Computed values

SG4 run on Ti2TaW2N5 (P3m1), S at the N position (next to 3 Ta and 3 Ti), 1 in 20 (remark: doubtful: it includes the strain energy of another functional's geometry) finished: substitution energy E_sub = 2.15 eV
r²SCAN run on HfZr4Co5 (P4/mmm), Y substituting for Zr (site 1 of 2), 1 in 16 (remark: doubtful) finished: substitution energy E_sub = 0.49 eV
PBEsol run on HgZn2Te3 (C2), Ag at the Hg position, 1 in 4 finished: substitution energy E_sub = 0.44 eV
PBEsol run on CaCu4Si3 (P4/mmm), Pb at the Si position (5-fold site), 1 in 12 (remark: doubtful) finished: substitution energy E_sub = 1.01 eV
r²SCAN run on InAlP2 (Pm), Pb at the In position (site 3 of 3), 1 in 6 finished: substitution energy E_sub = 1.73 eV
r²SCAN run on CsTi5Se8 (C2/m), Br substituting for Se (site 3 of 4), 1 in 16 finished: substitution energy E_sub = 0.11 eV
MS0 run on MgLa4Zn (P4/mmm), Al at the Mg position, 1 in 4 (remark: doubtful: it includes the strain energy of another functional's geometry) finished: substitution energy E_sub = -0.48 eV
PET-OMat-S (machine-learned potential) run on uranium oxysulphide (P4/nmm), As at the S position, 1 in 8 finished: substitution energy E_sub = 1.81 eV
r²SCAN run on Sc3VRu4 (P4/mmm), Nb at the Sc position (14-fold site), 1 in 12 (remark: doubtful) finished: substitution energy E_sub = -0.15 eV
r²SCAN run on Ta2Pd3 (I4/mmm), Nb at the Ta position, 1 in 10 finished: substitution energy E_sub = -0.05 eV
HSE06 run on Cs2Li2TiO4 (P-1), N substituting for O (site 2 of 4), 1 in 16 finished: substitution energy E_sub = 5.41 eV
LDA run on Rb2Ag2ZrS2Se2 (C2), Ta at the Zr position, 1 in 4 (remark: doubtful: it includes the strain energy of another functional's geometry) finished: substitution energy E_sub = 2.50 eV
r²SCAN run on Cu2SiSe4 (I-42m), S at the Se position, 1 in 20 finished: substitution energy E_sub = -0.28 eV
r²SCAN run on indium orthoniobate (P2/c), Na at the In position, 1 in 4 (remark: doubtful) finished: substitution energy E_sub = 4.56 eV
MACE-MPA-0 (machine-learned potential) run on LaCoAl (Pbcm), Rh at the Co position, 1 in 8 finished: substitution energy E_sub = -1.27 eV
PBEsol run on TiTaC2 (P4mm), Nb at the Ta position (site 1 of 3), 1 in 12 finished: substitution energy E_sub = 0.17 eV
optPBE-vdW run on InGaPSb (P3m1), S at the P position, 1 in 9 (remark: doubtful) finished: substitution energy E_sub = -0.33 eV
r2SCAN+SOC run on YNiP2 (I-4m2), Te at the P position, 1 in 18 (remark: doubtful: it includes the strain energy of another functional's geometry) finished: substitution energy E_sub = 1.16 eV
PET-OMat-S (machine-learned potential) run on HfPt2Ni (P4/mmm), Ta at the Hf position, 1 in 8 finished: substitution energy E_sub = 1.64 eV
PET-OMat-S (machine-learned potential) run on chalcopyrite ZnSnP2 (I-42d), Er substituting for Sn, 1 in 8 finished: substitution energy E_sub = -0.98 eV
LDA run on Sc3HfC2Sb2 (P3m1), Zr at the Sc position (site 2 of 3), 1 in 12 (remark: doubtful: it includes the strain energy of another functional's geometry) finished: substitution energy E_sub = -0.18 eV
MACE-MPA-0 (machine-learned potential) run on ScIr2In (P4/mmm), Au at the Ir position, 1 in 16 finished: substitution energy E_sub = 0.47 eV
r2SCAN+rVV10 run on YRS (I4/mmm), Fe at the Rh position, 1 in 10 finished: substitution energy E_sub = 1.70 eV
r²SCAN run on SrAg7Zn5 (C2), Ga at the Zn position (next to 6 Ag and 4 Zn), 1 in 10 finished: substitution energy E_sub = -0.04 eV
PBEsol run on Cd3Hg3S4Te2 (P3m1), Bi at the Te position (site 1 of 2), 1 in 6 finished: substitution energy E_sub = 1.06 eV
PET-OMat-S (machine-learned potential) run on Ba2P (Cmce), S at the P position, 1 in 8 finished: substitution energy E_sub = -1.45 eV
MACE-MPA-0 (machine-learned potential) run on MgY2ScC (P4/mmm), Hf at the Sc position, 1 in 6 finished: substitution energy E_sub = 0.08 eV
HSE06 run on Ca2BeN2 (I4/mmm), O at the N position, 1 in 10 (remark: doubtful: it includes the strain energy of another functional's geometry) finished: substitution energy E_sub = -2.28 eV
HSE06 run on Ca2Ta2O7 (Fd-3m), Re substituting for Ca, 1 in 8 finished: substitution energy E_sub = 7.92 eV
r²SCAN run on Cu2CdSnS2Se2 (Fmm2), As at the Se position, 1 in 8 finished: substitution energy E_sub = 1.11 eV
mBEEF run on thortveitite-type scandium pyrosilicate, Ir at the Si position, 1 in 8 (remark: doubtful: it includes the strain energy of another functional's geometry) finished: substitution energy E_sub = 9.41 eV
r2SCAN+rVV10 run on In2GaPAs2 (Pm), Ge substituting for As (site 4 of 4), 1 in 8 finished: substitution energy E_sub = 1.37 eV